Computed values

With r2SCAN+rVV10, we obtain for O substituting for Se in rhombohedral Bi2Se3 [R-3m, no. 166] (substitutional on Wyckoff letter c (multiplicity 6), bismuth coordination number 3, mean neighbour distance 2.85 Å) a r_min(O–Bi), charge state q = 0 of 2.29 Å and an off-center distance of the O dopant, charge state 0 of 0.92 Å.
Calculations on a defect pair of vanadium substituting for Si and Cl substituting for C in 4H-SiC (on the quasi-cubic site of C and the quasi-cubic site of Si, net spin 2 μB at charge +2 and 3 μB at charge +1) with r²SCAN (remark: the spin is unsure; this method missed its lab check) yield a (+/2+) defect level above the top of the valence band of 1.78 eV and a (+/2+) defect level below the bottom of the conduction band of 0.82 eV.
Calculations on F at the Σ5 symmetric tilt grain boundary on the (310) plane with [001] tilt axis in fcc Al (area per solute atom of 1.01 nm²) with r²SCAN (remark: not checked against measurements) yield a free-surface segregation energy from its most stable form, off the lattice sites beside an empty Al site, in bulk Al (negative if bound) (solute at its most stable site on either fracture surface) of -2.09 eV.
Calculations on Al–P bond scission in Al(OH)2(H2O)-PH2, a molecular model of AlP, via acidic hydrolysis with H3O⁺ in water (3 extra explicit H2O, [etchant] = 1 M, hydrolysis pathway) with LC-ωPBE-D3(BJ)/SMD//B3LYP-D4 (remark: this method missed its lab check; includes the metal's uptake of water; the metal may hold too few waters) yield a reactant-complex free energy at 25 °C, referenced to the free reactants of -6.8 kJ mol⁻¹, a free energy of the first TS referenced to the isolated reactants, 2 H transferred, T = 25 °C of 24.1 kJ mol⁻¹, a G(intermediate) − G(separated reactants) at 25 °C (bond intact, no new metal-bound group other than water) of -60.2 kJ mol⁻¹ and a Gibbs free energy of the product complex relative to the separated reactants at 25 °C of -79.1 kJ mol⁻¹.